According to DFT-r2SCAN, the lanthanum scandium sulfide LaSc₃S₄ in Pm3̄m, no. 221 (under biaxial strain of -0.75% in the (001) plane) has a density of 4.194 g/cm³, a mean distance to the nearest neighbour of 2.701 Å, a shortest distance from S to its first shell of neighbours of 2.701 Å, a longest distance from S to its first shell of neighbours of 2.727 Å and a strain normal to the (001) plane of 0.190 %.
According to DFT-PBEsol, the barium iron oxide BaFeO₃ in Pm3̄m, no. 221 (under biaxial strain of -1.5% in the (001) plane) has a density of 6.953 g/cm³, a mean distance to the nearest neighbour of 2.082 Å, a shortest distance from O to its first shell of neighbours of 1.913 Å, a longest distance from O to its first shell of neighbours of 1.967 Å and a strain normal to the (001) plane of 1.287 %. Experiment gives unstrained BaFeO3 (perovskite type) a density of 6.303 g/cm³ (X-ray cell volume).